Formula, Functional, Remark, Adsorption energy from the free atom (negative if bound) [eV]
"a single Hf adatom on Ru(0001), with a full layer of H in fcc hollows", rev-vdW-DF2, "the same calculation in r2SCAN+rVV10 missed its lab check on metal adatoms; the adatom is metastable, as it's lower once it enters or rearranges the surface", -5.676
Ni adatom on bare TiC(100), r²SCAN+rVV10, this method missed its lab check on metal adatoms, -3.224
"a single Si adatom on 4H-SiC(0001), with one H on each top Si atom", HSE06+D3(BJ)//r²SCAN+rVV10, "not checked against measurements; the adatom is metastable, as it's lower once it enters or rearranges the surface; it has partly or wholly broken a bond of the surface", -2.098
one Ni adatom on strained Cu(100) (ε_xx = ε_yy = +1.5%), r²SCAN+rVV10, this method missed its lab check on metal adatoms, -3.469
Na adatom on Fe(100), RPBE, the same calculation in r2SCAN+rVV10 missed its lab check on metal adatoms, -1.425
Si adatom on Ir(110), GGA-PBEsol, not checked against measurements, -7.151
a single W adatom on Ta(110) with Ge in a quarter of its top layer, GGA-PBEsol, "the same calculation in r2SCAN+rVV10 missed its lab check on metal adatoms; the adatom is metastable, as it's lower once it enters or rearranges the surface; the clean slab's structure differs between functionals; the added element's arrangement is assumed", -7.291
lone B adatom on an octahedrally coordinated (1T) ZrS2 monolayer, r²SCAN+rVV10, not checked against measurements; may depend on the cell and k-mesh, -3.660
"isolated Ti adatom on the clean (010) surface of NiSi (space group Pnma, shortest axis b)", rev-vdW-DF2, "the same calculation in r2SCAN+rVV10 missed its lab check on metal adatoms; the adatom is metastable, as it's lower once it enters or rearranges the surface; probably depends on the cell's size; the thin slab distorts; the surface is metastable, as it has a lower form", -5.880
a single Si adatom on bare InP(110), HSE06+D3(BJ)//r²SCAN+rVV10, "not checked against measurements; the adatom is metastable, as it's lower once it enters or rearranges the surface", -2.902
"Zn/W2N(001) (single adatom, clean surface, tetragonal β-Mo2N structure type)", RPBE, "the same calculation in r2SCAN+rVV10 missed its lab check on metal adatoms; the surface is metastable, as it has a lower form", -1.073
one phosphorus atom adsorbed on the bare (001) face of β-phase Mo2N, r²SCAN+rVV10, not checked against measurements; the slab's magnetism may be an artefact, -5.884
one zinc atom adsorbed on the bare (0001) face of β-phase Si3N4, GGA-PBEsol, "the same calculation in r2SCAN+rVV10 missed its lab check on metal adatoms; the adatom is metastable, as it's lower once it enters or rearranges the surface; it lies within the top layers, so is no ordinary adatom; the surface is metastable, as it has a lower form", -2.112
a single Pt adatom on W(110) under 3% of biaxial tension, GGA-PBEsol, the same calculation in r2SCAN+rVV10 missed its lab check on metal adatoms, -7.210
V adatom on Al(100), GGA-PBEsol, the same calculation in r2SCAN+rVV10 missed its lab check on metal adatoms, -3.942
one S adatom on a single-layer h-BN sheet, HSE06+D3(BJ)//r²SCAN+rVV10, not checked against measurements, -0.789